compound & symmetry & system & functional & result \\
\hline
CaCoNiGe2 & I-4m2 & - & r2SCAN+rVV10 & N(E) within ~0.2 eV of E$_F$ 0.440 states/eV per atom; spin polarisation of the electronic states near the Fermi level 16.06 %; largest on-site spin moment 1.073 Bohr magnetons \\
CeSn & P63/mmc & (10-10) surface, 15.1 Å film & HSE06 & N(E) within ~0.2 eV of E$_F$ 0.900 states/eV per atom \\
Y$_4$ZnGa$_3$ (100) surface & Imm2, #44 & 4.0 Å thin film & PBEsol & N(E) within ~0.2 eV of E$_F$ 1.036 states/eV per atom \\
SrAg$_2$GaS$_4$ & I$\bar{4}$2m, #121 & - & r2SCAN & N(E) within ~0.2 eV of E$_F$ 0.352 states/eV per atom \\
Co$_3$Ag (11$\bar{2}$0) surface & P$\bar{6}$m2, #187 & 7.7 Å thin film & WC & N(E) within ~0.2 eV of E$_F$ 0.946 states/eV per atom; spin polarisation of the electronic states near the Fermi level -68.83 %; largest on-site spin moment 1.852 Bohr magnetons \\
PuOs2Si2 & I4/mmm & - & rMS-RPBEl & N(E) within ~0.2 eV of E$_F$ 1.617 states/eV per atom; spin polarisation of the electronic states near the Fermi level 64.77 %; largest on-site spin moment 4.945 Bohr magnetons \\
LaYCo2 & Amm2 & (010) surface, 10.0 Å film & WC & N(E) within ~0.2 eV of E$_F$ 1.103 states/eV per atom \\
NbWMo$_2$ (100) surface & Immm, #71 & 9.5 Å thin film & vdW-DF3-opt2 & N(E) within ~0.2 eV of E$_F$ 0.996 states/eV per atom \\